Simulation summary

When intermetallic Ag<sub>3</sub>Au<sub>3</sub>InSn (space group #187) (3/3 superlattice) is calculated with r2SCAN (remark: doubtful: the average over energy may be far from the value at the Fermi level itself, and can even change the other way), the density of states within about 0.4 eV of the Fermi level is 0.280 states/eV per atom.
When a 2D sheet of GeScSbSe<sub>4</sub> (bilayer, 180° twist, Se on top of Se) is calculated with HSEsol (remark: doubtful: the step to a band edge, which was taken from another method's bands, may not hold here), the electron affinity is 4.93 eV.
When a 2D sheet of tin(IV) selenide is calculated with r²SCAN+D3(BJ), the formation energy is -0.36 eV per atom.
We ran r2SCAN on ZrSnS3Te (space group P1) (1 + 1 superlattice) (remark: doubtful) and found that its hole mass (harmonic mean over directions) is 1.485 m_e.